Calculated properties

Crystal & Functional & Remark & Result \\
\hline
Pnma Co2Si(101) on I41/amd ScVO4(101) & r2SCAN+rVV10 & this method failed a lab check: work of separation & work of separation 1.31 J/m^2 \\
Ta2O5 (100)/AgAlS2 (103) junction & r2SCAN+rVV10 with HSE06 band edges & - & hole barrier from Ta2O5 into AgAlS2 -2.54 eV; electron barrier from AgAlS2 into Ta2O5 -1.05 eV \\
Li2Se (110)/CuGaSe2 (101) junction & r2SCAN+rVV10 with HSE06 band edges & - & hole barrier from Li2Se into CuGaSe2 -1.15 eV; electron barrier from CuGaSe2 into Li2Se 1.16 eV \\
HfW2 (110)/CoSi2 (110) junction & r2SCAN+rVV10 & - & work of separation 5.40 J/m^2; smallest cross-interface atomic separation 2.46 Å; interfacial contact potential -0.849 eV \\